Simulation summary

Within GGA-PBEsol, monoclinic Sr2Ba3CdPb2Te8 (space group No. 12) (remark: doubtful: the cell and its end members may not have kept one structure) is found to have a ΔH_mix relative to SrBa2PbTe4 (P2/m) and SrCd2PbTe4 (P2/m) of 39.23 meV atom⁻¹.